DFT results

We ran r²SCAN on MoGeSi (P4/nmm) and found that its calculated density is 7.24 g cm⁻³ and its density of states at the Fermi energy is 0.112 per eV per atom.

When Be4ON2 (Fd-3m) is calculated with r²SCAN, the V/N is 6.9 Å³ per atom.

When Sn2AlLiSb4 (I-4) is calculated with r2SCAN+rVV10 with independent particles and HSE06's gap, the electronic contribution to the relative permittivity at the independent-particle level is 12.68, the difference in optical absorption threshold between polarizations is 0.03 eV and the absorption coefficient at 589 nm is 35.58 per μm.

We ran r²SCAN on PtCo2CaO6 (C2) and found that its calculated density is 6.29 g cm⁻³, its energy above the convex hull of competing phases is 11 meV/atom and its atomization energy per atom is 4.98 eV atom⁻¹.

When Ba2ZnH6 (Fm-3m) (gap: own, wavelength: 589, thickness: 500) is calculated with r2SCAN with independent particles and LDA's gap, the electronic contribution to the relative permittivity at the independent-particle level is 5.93.

We ran r²SCAN on MgS (F-43m) and found that its high-frequency dielectric constant is 3.76, its lowest optical phonon frequency at Γ is 336 1/cm and its highest phonon frequency at Γ with the non-analytical term correction is 433 1/cm. When MgS (rock salt, Fm-3m) is measured, the electronic permittivity is 5.1.

We ran r²SCAN on Zn2BaSi2 (I4/mmm) and found that its phonon-limited resistivity at 300 K along the most conductive direction (r2SCAN) is 20.47 micro-ohm cm.

When ZnCu2GeTe4 (Pmm2) is calculated with r2SCAN+rVV10, the E_form is -0.18 eV atom⁻¹.

When AuAgCs3I5 (Pnma) is calculated with HSE06, the calculated E_gap is 3.38 eV.

We ran r2SCAN+rVV10 on ximengite (BiPO4) and found that its orientation-averaged dn/dp is 5.35 10⁻³ per GPa, its largest stress-optical coefficient is 3.8 per TPa, its maximum acousto-optic figure of merit M2 for longitudinal waves is 1.47 10⁻¹⁵ s³/kg and its max. Brillouin FOM (n⁷p²/ρv) is 87.6 10⁻⁹ m² s/kg.

When PdGeO3 (Pmma) is calculated with r2SCAN+rVV10, the lowest optical phonon frequency at Γ is 66 1/cm and the highest phonon frequency at Γ with the non-analytical term correction is 863 1/cm.

When Ru3Zr2Sb2 (R3m) (temperature: 300) is calculated with Boltzmann equation in PBEsol, the average lattice thermal conductivity at 300 K (PBEsol) is 10.9 W/(m·K).